Within DFT (r2SCAN), RbPbIrH6 (P3m1) (on the lattice of CsPbIrH6) is found to have a mean nearest-neighbour distance of 1.892 Å and an avg. NN distance at the Rb site (9 neighbors) of 3.021 Å.

Within DFT (r2SCAN), CdSiPSb (I212121) (on the lattice of CdSiPAs) is found to have a mean nearest-neighbour distance of 2.348 Å and an avg. NN distance at the Sb site (4 neighbors) of 2.567 Å.